Within r²SCAN+rVV10, a (001)-oriented SrVO3/P4mm-KNbO3/SrVO3 heterostructure with SrO-terminated electrodes under short-circuit boundary conditions (17 cation planes thick, ending in NbO2, cubic perovskite SrVO3 strained to fit the film, abrupt single-domain model, at the interface that the polarization points away from) (remark: not checked against measurements) is found to have an areal number density of film Nb to electrode O contacts of 6.3 per nm², a shortest contact distance between film Nb and electrode O atoms of 2.06 Å, an avg. contact length, film Nb to electrode O of 2.06 Å, an areal number density of film O to electrode Sr contacts of 25.4 per nm², a shortest contact distance between film O and electrode Sr atoms of 2.77 Å and an avg. contact length, film O to electrode Sr of 2.77 Å. a shorted capacitor of tetragonal (P4mm) KNbO3 (001) between SrO-ended SrNbO3(001) electrodes (17 cation planes thick, ending in NbO2, cubic perovskite SrNbO3 strained to fit the film, abrupt single-domain model, at the interface that the polarization points away from) was studied in r²SCAN+rVV10 (remark: not checked against measurements), where its areal number density of film Nb to electrode O contacts equals 6.3 per nm², its shortest contact distance between film Nb and electrode O atoms equals 2.17 Å, its avg. contact length, film Nb to electrode O equals 2.17 Å, its areal number density of film O to electrode Sr contacts equals 25.4 per nm², its shortest contact distance between film O and electrode Sr atoms equals 2.64 Å and its avg. contact length, film O to electrode Sr equals 2.64 Å. Within r²SCAN+rVV10, a (001)-oriented SrMoO3/P4mm-KNbO3/SrMoO3 heterostructure with SrO-terminated electrodes under short-circuit boundary conditions (17 cation planes thick, ending in NbO2, cubic perovskite SrMoO3 strained to fit the film, abrupt single-domain model, at the interface that the polarization points toward) (remark: not checked against measurements) is found to have an areal number density of film Nb to electrode O contacts of 6.3 per nm², a shortest contact distance between film Nb and electrode O atoms of 2.07 Å, an avg. contact length, film Nb to electrode O of 2.07 Å, an areal number density of film O to electrode Sr contacts of 25.4 per nm², a shortest contact distance between film O and electrode Sr atoms of 2.71 Å and an avg. contact length, film O to electrode Sr of 2.71 Å. Within r²SCAN+rVV10, a shorted capacitor of tetragonal (P4mm) KNbO3 (001) between LaO-ended LaNiO3(001) electrodes (17 cation planes thick, ending in NbO2, cubic perovskite LaNiO3 strained to fit the film, abrupt single-domain model, at the interface that the polarization points toward) (remark: not checked against measurements) is found to have an areal number density of film Nb to electrode O contacts of 6.3 per nm², a shortest contact distance between film Nb and electrode O atoms of 1.99 Å, an avg. contact length, film Nb to electrode O of 1.99 Å, an areal number density of film O to electrode La contacts of 25.4 per nm², a shortest contact distance between film O and electrode La atoms of 2.87 Å and an avg. contact length, film O to electrode La of 2.87 Å.